We ran PBE on a (11-20)-oriented surface of trigonal GaAlNP (P3m1) (7.0 Å thick layer) and found that its electron affinity is 3.8 eV.

When a (0001)-oriented surface of hexagonal Ga2Se3 (P6122) (16.0 Å thick layer) is calculated with PBE+D4, the electron affinity is 4.8 eV.

We ran r2SCAN on a (11-20) film of CsRbI2 (about 11 Å thick ({110} on the underlying cubic axes), with Tl for the outermost Rb) and found that its electron affinity is 1.7 eV.

We ran HSE06@PBE on a (110)-oriented surface of cubic BN (F-43m) (3.8 Å thick layer) and found that its electron affinity is 5.3 eV. Measurements on BN (cubic, F-43m) find an electron affinity of -0.3 eV.

When a (001)-oriented surface of rutile-type MgH2 (9.0 Å thick layer) is calculated with PBEsol, the electron affinity is 2.2 eV.

We ran HSE06@PBE on a (110)-oriented surface of 3C-SiC (F-43m) (H-terminated 10.9 Å slab) and found that its electron affinity is 2.9 eV.

We ran PBE on the (110) surface of thortveitite-type In2Ge2O7 (C2/m) (16.0 Å film) and found that its electron affinity is 5.9 eV.

When a (11-20)-oriented surface of rhombohedral AlH3 (R-3c) (11.0 Å thick layer) is calculated with HSE06, the electron affinity is 4.2 eV.

When the (100) surface of Cd2ZnS2Se (I-4m2) (8.1 Å film) is calculated with HSE06@PBE, the electron affinity is 3.9 eV.

We ran HSE06@PBE on the (11-20) surface of PbCdSSe (R3m) (8.1 Å film) and found that its electron affinity is 3.1 eV.

We ran LDA on a (010)-oriented surface of Sr2PbO4-type Cd2SnO4 (10.0 Å thick layer) and found that its electron affinity is 5.4 eV.

We ran LDA on a sheet of WRe2S3Se3 (remark: doubtful) and found that its electron affinity is 4.5 eV.